Simulation summary

According to DFT (LDA), KNaMgCdBi2 in No. 25 has a volume of 29.4 Å^3/atom.
At the PET-MAD-S 1.6 (machine-learned potential) level, Zr3W2 in I4/mmm (remark: without LO-TO splitting) shows a maximum zone-center phonon frequency (no LO-TO splitting) of 187 cm^-1.
According to hybrid DFT (HSE06), La5Sn4 in No. 12 has a computed bandgap of 0.00 eV.
At the DFT (LDA) level, UCo4Sn in F-43m shows an electronic DOS in a window of about ±0.2 eV centered on the Fermi energy of 1.188 states/eV per atom.
According to SevenNet-l3i5 (machine-learned potential), Cu2Al5 in No. 166 (biaxial ε∥ = +0.8%, (0001) plane) has a volume of 14.8 Å^3/atom.
At the DFT (PBEsol) level, HfGeO4 in No. 7 (keeping the HfZrO4 lattice) shows a mean nearest-neighbour (NN) spacing of 1.922 angstrom and an average Ge-site bond length (7 nearest neighbors) of 2.137 angstrom.
According to HSE06+D3, Hf4O4TeS3 in Pmm2 (remark: doubtful: the cells may differ in a second way, such as a distortion that only some of them made, so their differences needn't come from the stated change) has a relative energy vs. the I4mm ordering with 57% heteroatomic pairs of 26.55 meV/atom.
According to SevenNet-0 (machine-learned potential), NbCoSi in P-62m (remark: doubtful: it relaxed to a cell whose proportions differ from the given one's by over 8%) has a volume of 13.6 Å^3/atom.